First-principles data

compound; space group; case; functional; result
Fe2CoNi3; P-3m1; (10-10) surface, 4.3 Å film; PBEsol; "average nearest-neighbor distance 2.350 Å; slab thickness d between the centres of the outermost atoms 3.250 Å; smallest interatomic separation 2.319 Å"
ordered Na0.8Li0.2I(0 0 1) slab; No. 71; d_slab = 11.2 Å; HSE06; "average nearest-neighbor distance 3.126 Å; slab thickness d between the centres of the outermost atoms 9.165 Å; smallest interatomic separation 3.053 Å"
TiPdIn; P63/mmc; (10-10) surface, 16.0 Å film; r2SCAN; "average nearest-neighbor distance 2.674 Å; slab thickness d between the centres of the outermost atoms 15.00 Å; smallest interatomic separation 2.591 Å"
Cu2GeS3; Cmc21; (010) surface, 9.6 Å film; HSE06; "average nearest-neighbor distance 2.218 Å; slab thickness d between the centres of the outermost atoms 7.937 Å; smallest interatomic separation 2.112 Å"
SnSc5Te5(0 1 0) slab; No. 12; d_slab = 8.7 Å; r2SCAN; "average nearest-neighbor distance 2.860 Å; slab thickness d between the centres of the outermost atoms 6.817 Å; smallest interatomic separation 2.764 Å"
Ti2Mo3; C2/m; (100) surface, 6.3 Å film; r2SCAN; "average nearest-neighbor distance 2.578 Å; slab thickness d between the centres of the outermost atoms 4.766 Å; smallest interatomic separation 2.491 Å"
CrKS2(11-20) slab; No. 164; d_slab = 3.6 Å; r2SCAN; "average nearest-neighbor distance 2.422 Å; slab thickness d between the centres of the outermost atoms 2.853 Å; smallest interatomic separation 2.254 Å"
NbAsO5(1 0 0) slab; No. 85; d_slab = 9.9 Å; HSE06; "average nearest-neighbor distance 1.694 Å; slab thickness d between the centres of the outermost atoms 9.530 Å; smallest interatomic separation 1.600 Å"
ZnRh3W2(1 1 0) slab; No. 123; d_slab = 3.9 Å; r2SCAN; "average nearest-neighbor distance 2.561 Å; slab thickness d between the centres of the outermost atoms 2.145 Å; smallest interatomic separation 2.535 Å"
MoV3(0 1 0) slab; No. 63; d_slab = 8.4 Å; r2SCAN; "average nearest-neighbor distance 2.478 Å; slab thickness d between the centres of the outermost atoms 6.334 Å; smallest interatomic separation 2.444 Å"
HgGd; -; thin (110)-oriented layer, about 13 Å thick, with lanthanum in place of the outermost gadolinium; PBEsol; "average nearest-neighbor distance 3.181 Å; thickness excluding van der Waals radii 10.81 Å; nearest-neighbor distance between a substituted site and the rest of the film 3.209 Å"
BiPdHo(1 1 0) slab; No. 216; d_slab = 4.7 Å; PBEsol; "average nearest-neighbor distance 2.700 Å; slab thickness d between the centres of the outermost atoms 2.536 Å; smallest interatomic separation 2.643 Å"
Ni3PdCo(0 1 0) slab; No. 8; d_slab = 3.8 Å; r2SCAN; "average nearest-neighbor distance 2.369 Å; slab thickness d between the centres of the outermost atoms 2.756 Å; smallest interatomic separation 2.253 Å"
Al2EuGe2(11-20) slab; No. 164; d_slab = 6.3 Å; PBEsol; "average nearest-neighbor distance 2.622 Å; slab thickness d between the centres of the outermost atoms 4.589 Å; smallest interatomic separation 2.507 Å"
Cd4PbTe5(1 0 0) slab; No. 44; d_slab = 6.9 Å; HSE06; "average nearest-neighbor distance 2.844 Å; slab thickness d between the centres of the outermost atoms 5.301 Å; smallest interatomic separation 2.805 Å"
HgAgRbTe2(1 0 0) slab; No. 12; d_slab = 13.7 Å; r2SCAN; "average nearest-neighbor distance 2.953 Å; slab thickness d between the centres of the outermost atoms 11.20 Å; smallest interatomic separation 2.761 Å"
AuCuCs2Cl2Br4(1 0 0) slab; No. 139; d_slab = 7.5 Å; HSE06; "average nearest-neighbor distance 2.590 Å; slab thickness d between the centres of the outermost atoms 7.399 Å; smallest interatomic separation 2.121 Å"
D0a Cu3Ti(1 0 0) slab; -; d_slab = 8.5 Å; r2SCAN; "average nearest-neighbor distance 2.519 Å; slab thickness d between the centres of the outermost atoms 6.390 Å; smallest interatomic separation 2.511 Å"
MnGeCl4; No. 12; 2D sheet, 1-layer-thick film; r2SCAN+rVV10; "average nearest-neighbor distance 2.560 Å; thickness excluding van der Waals radii 2.893 Å; length of lattice vector a 3.746 Å; unit-cell parameter b 6.599 Å"
MgRuGa; -; (100) film, about 10 Å thick (on the ordered crystal's own axes), with In for the outermost Ga; PBEsol; "average nearest-neighbor distance 2.596 Å; thickness excluding van der Waals radii 9.465 Å; nearest-neighbor distance between a substituted site and the rest of the film 2.664 Å"
RuCr4(1 0 0) slab; No. 87; d_slab = 6.4 Å; r2SCAN; "average nearest-neighbor distance 2.333 Å; slab thickness d between the centres of the outermost atoms 5.328 Å; smallest interatomic separation 2.224 Å"
SrCa5Zn4; P4/mmm; (110) surface, 7.8 Å film; r2SCAN; "average nearest-neighbor distance 3.183 Å; slab thickness d between the centres of the outermost atoms 6.318 Å; smallest interatomic separation 3.013 Å"
ordered Ba1.5Ca0.5Mg(1 1 0) slab; No. 123; d_slab = 9.0 Å; r2SCAN; "average nearest-neighbor distance 3.737 Å; slab thickness d between the centres of the outermost atoms 6.323 Å; smallest interatomic separation 3.588 Å"
Nb2W8Mo; C2/m; (100) surface, 15.6 Å film; r2SCAN; "average nearest-neighbor distance 2.711 Å; slab thickness d between the centres of the outermost atoms 14.73 Å; smallest interatomic separation 2.683 Å"
Sn3Ge4C; P3m1; (11-20) surface, 10.1 Å film; r2SCAN; "average nearest-neighbor distance 2.359 Å; slab thickness d between the centres of the outermost atoms 9.480 Å; smallest interatomic separation 1.838 Å"
PtHfGe(0 0 1) slab; No. 62; d_slab = 19.1 Å; r2SCAN; "average nearest-neighbor distance 2.601 Å; slab thickness d between the centres of the outermost atoms 17.82 Å; smallest interatomic separation 2.496 Å"
Zn2Ni6N(1 1 1) slab; No. 225; d_slab = 16.6 Å; r2SCAN; "average nearest-neighbor distance 2.002 Å; slab thickness d between the centres of the outermost atoms 14.97 Å; smallest interatomic separation 1.818 Å"
PdSr3Ba2(0 1 0) slab; No. 71; d_slab = 11.9 Å; r2SCAN; "average nearest-neighbor distance 3.449 Å; slab thickness d between the centres of the outermost atoms 9.126 Å; smallest interatomic separation 2.950 Å"
SiS2(1 0 0) slab; No. 33; d_slab = 11.7 Å; HSE06; "average nearest-neighbor distance 2.074 Å; slab thickness d between the centres of the outermost atoms 9.428 Å; smallest interatomic separation 1.967 Å"
Al2AuZr2(1 0 0) slab; No. 127; d_slab = 19.7 Å; r2SCAN; "average nearest-neighbor distance 2.675 Å; slab thickness d between the centres of the outermost atoms 18.70 Å; smallest interatomic separation 2.522 Å"
HgS(1 0 0) slab; No. 31; d_slab = 15.3 Å; r2SCAN; "average nearest-neighbor distance 2.410 Å; slab thickness d between the centres of the outermost atoms 14.32 Å; smallest interatomic separation 2.354 Å"
NpNaCO5(1 0 0) slab; No. 31; d_slab = 7.3 Å; PBEsol; "average nearest-neighbor distance 1.596 Å; slab thickness d between the centres of the outermost atoms 7.124 Å; smallest interatomic separation 1.258 Å"